Calculated properties

r2SCAN+SOC predicts that Sc3Pd2Al3Ga (P-6) has a formation energy per atom of -0.85 eV/atom.
DFT (LDA) gives C18H10Cl2Sb2 (P21/c) (remark: doubtful: it includes the strain energy of another functional's geometry) a formation energy per atom of 0.21 eV/atom.
optPBE-vdW gives InSnS (R-3m) a formation energy per atom of -0.32 eV/atom.
DFT (LDA) gives CoAl2Ge2 (C2/m) (remark: doubtful: it includes the strain energy of another functional's geometry) a formation energy per atom of -0.21 eV/atom.
DFT (PBEsol) gives Na3SF (Pm-3m) a formation energy per atom of -1.68 eV/atom.
DFT (PBEsol) gives ScGe3O6H3 (R3m) a formation energy per atom of -1.43 eV/atom.
DFT (r2SCAN) predicts that Mg2Cd3ZnO6 (P2/m) has a formation energy per atom of -1.77 eV/atom.
PET-OMat-S (machine-learned potential) gives SnZn6S7 (R3m) a formation energy per atom of -0.71 eV/atom.
r2SCAN+rVV10 gives LiCuAl2Se2S2 (C2) (remark: doubtful: it includes the strain energy of another functional's geometry) a formation energy per atom of -1.13 eV/atom.
DFT (r2SCAN) predicts that Co2AgAl (P4/mmm) (remark: doubtful: it includes the strain energy of another functional's geometry) has a formation energy per atom of 0.10 eV/atom.
DFT (PBEsol) predicts that Mn3FeZn2Al2 (Fmmm) has a formation energy per atom of -0.09 eV/atom.
MACE-MPA-0 (machine-learned potential) gives HfFeRhTl (F-43m) a formation energy per atom of -0.19 eV/atom.